Q: What does DFT-r2SCAN give for rhombohedral Ir$_3$Te$_8$ (R$\bar{3}$)?
A: The bulk modulus is 75 GPa.